DFT results

LAK on r²SCAN geometries gives an O atom (bonded to 2 In and 1 Ga; 3.41 Å from the defect) at an O vacancy (charge +2; the missing O was bonded to 1 In and 2 Ga; nearest metals Ga at 2.1 Å, In at 2.3 Å, Ga at 3.1 Å, Ga at 3.5 Å and In at 3.6 Å) in a-In-Ga-O (cation ratio In:Ga = 1:5) (remark: such values missed their lab check; a learned potential made the glass) a ¹⁷O NMR quadrupolar coupling parameter C_Q of 5.82 MHz. DFT (PBEsol) predicts that a 5-atom Au cluster on bare InP(110) (lowest form found, unreacted with the surface) (remark: the same calculation in r2SCAN+rVV10 missed its lab check; may include a change of the surface itself; rests on an intact structure that is metastable against reacting with the surface; the program warned about an electronic state; the flat form isn't level) has an Eb/n relative to isolated adatoms (positive = attractive) of 0.58 eV and an E_detach (one atom to an isolated adatom) of 0.56 eV. HSE06 hybrid DFT gives V_Ga near the Al2SiO5/GaN(0001) interface (6.1 Å into the GaN from interface 1, the Ga face, (0001), of GaN against Al2SiO5, at a site bonded to 4 N, Fermi level at the VBM of GaN, against α-Ga) (remark: one site in one model; a hybrid's energy for a metal is a doubtful reference; not checked against measurements) a formation energy, charge state 0 of 7.83 eV, a formation energy, charge state -1 of 9.14 eV, a formation energy, charge state -2 of 10.89 eV and a formation energy, charge state -3 of 13.04 eV. r²SCAN on HSE06 geometries gives Mo on Al's site in α-Al2O3 in R-3c (charge 0, spin 3/2, about C3 symmetry, nucleus: O with 3 Al at 1.82 to 1.97 Å and 1 Mo at 2.03 Å, 2.03 Å from the atom with the most spin, mean of 3 alike) (remark: in a test radical the isotropic part was over 25% off the all-electron value) a ¹⁷O hyperfine coupling (Axx + Ayy + Azz)/3 of -3.80 MHz and an anisotropic part b of the ¹⁷O hyperfine interaction (A∥ = a_iso + 2b) of 2.00 MHz. r2SCAN meta-GGA gives Au at the symmetric Σ17 [001] tilt grain boundary with (530) boundary plane in bcc Mo (one solute atom per 0.87 nm²) (remark: this method missed its lab check) a min E_seg vs. substitutional solute in bulk Mo (E_seg < 0: segregation favored) of -1.16 eV. rev-vdW-DF2 gives SiH3SiHSiH3 adsorbed on Si-terminated CoSi2(111) precovered with 3.4 acac per nm² (1.49 nm² cell, acac: acetylacetonate) (remark: the surface itself rearranges; the layer rearranges into a higher form than its reference, and a lower one may exist; the layer has a lower arrangement that the search missed) a sum of net atomic Bader charges over the adsorbate of -0.08 e, a Δφ on adsorption of 0.05 eV and an upper end of the adsorbate's harmonic vibrational spectrum of 2253 cm⁻¹. RPBE on r²SCAN geometries gives interstitial Sb (Sb(i)) in RuSi in Pm-3m (remark: not checked against measurements; it pushes an atom of Si off its site) a dissolution energy of Sb, referenced to bulk Sb of 8.40 eV. r2SCAN meta-GGA gives an excess W atom in non-crystalline In2O3 (charge +6, mean over cells) (remark: a learned potential made the glass) a q_Bader(W) at the starting point of migration of 3.11 e, a net spin moment at the start of migration of 0.0 μ_B, a dNN(W) in the initial state of migration of 1.77 Å and a deformation energy of the glass, initial site of the hop of 11.53 eV.